Computed values

| crystal | system | theory | remark | result |
|---|---|---|---|---|
| dried a-SiO₂ substrate with strained Si exposed at the surface and free OH at 1.4 groups/nm² | reaction HfCl4 → HfCl3* + Cl* at a full inhibitor layer of aniline (bound by aniline → C6H6N* + H*; 1.4 per nm²), less one molecule per cell,, 1.45 nm² cell, gas at 10 Pa | transition-state theory on rev-vdW-DF2//r²SCAN+rVV10 | not checked against measurements; one patch of a glass that a learned potential made; the slab has a lower form; with estimated vibrations | log10 of the net rate per site in s⁻¹, ignoring competing reactions (150 °C) 3.4; log10 of the net rate per site in s⁻¹, ignoring competing reactions (250 °C) 3.1; log10 of the net rate per site in s⁻¹, ignoring competing reactions (350 °C) 2.5 |
| monoclinic HfO2(001) between TaN(001) electrodes | Ta atom (bonded to 2 O at 2.07 to 2.11 Å, 4 N at 2.12 to 2.52 Å and 1 Ta at 2.78 Å; bonded to the added O; in the electrode's outer plane) at O on N's site (in the electrode's outer plane) in a stack | r²SCAN ΔSCF | atoms' shifts narrowly missed their lab check; one small model of the interface; the stack has a lower, rebuilt form | core-level Ta 4f binding-energy shift (relative to the same atom without the defect) 0.11 eV |
| hafnon (HfSiO₄) | oxygen divacancy, charge -3, spin 1/2, about C1 symmetry, nucleus: O with 1 Si at 1.62 Å and 2 Hf at 2.17 to 2.36 Å, 3.7 Å from the atom with the most spin | r²SCAN on HSE06 geometries | in a test radical the isotropic part was over 25% off the all-electron value | isotropic ¹⁷O hyperfine coupling a -14.4 MHz; axial ¹⁷O hyperfine coupling b (A∥ = a + 2b) -1.78 MHz |
| Br in place of one Nb atom 3.3 Å below the Si-terminated NbSi2(10-12) surface | Br relaxes off the site | BEEF-vdW on rescaled rev-vdW-DF2 geometries | the same calculation in rev-vdW-DF2 missed its lab check on pure metals; a host atom moved far off its site; metastable, as a structure with a displaced host atom lies over 1 eV lower; reference state: a host atom moved far off its site | segregation energy (from the like site 4.1 Å deep, negative if this site is favored) -0.43 eV |